r2SCAN+D4 run on Lu6 Te15 Y4 (C2/m), element: Te finished: energy of a vacancy of Te in a face = 3.58 eV
r2SCAN+D4 run on thorium ditelluride (ThTe2) (P-3m1), element: Te finished: energy of a vacancy of Te in a face = 4.11 eV
r2SCAN+rVV10 run on Sn2 Te5 (C2/m) finished: energy of a vacancy of Te in a face = 0.69 eV
r2SCAN+D4 run on Al2 Ge1 Si1 Te2 (P-3m1), element: Te finished: energy of a vacancy of Te in a face = 3.23 eV
r2SCAN+D4 run on holmium(III) telluride (Ho2Te3) (C2/m), element: Te finished: energy of a vacancy of Te in a face = 3.44 eV
r2SCAN+rVV10 run on Si1 Te3 Y1 (R-3), element: Te finished: energy of a vacancy of Te in a face = 2.53 eV
r2SCAN+D4 run on yttrium(III) telluride (Y2Te3) (C2/m), element: Te finished: energy of a vacancy of Te in a face = 3.37 eV
r2SCAN+D4 run on lutetium(III) telluride (Lu2Te3) (C2/m), element: Te finished: energy of a vacancy of Te in a face = 3.65 eV